compound & space group & system & functional & thermoelectric power for 10²⁰ electrons/cm³ at 600 K assuming a relaxation time inversely proportional to the density of states [uV/K] & thermoelectric power for 10²⁰ holes/cm³ at 600 K in the DOS scattering model [uV/K] \\
\hline
SrCuSb & P6$_3$/mmc, hexagonal & temperature: 600, bands: hse06, doping: 20 & Boltzmann transport with scattering in proportion to the density of states (r2SCAN's bands fitted to HSE06's, with spin-orbit coupling) & 0 & 10 \\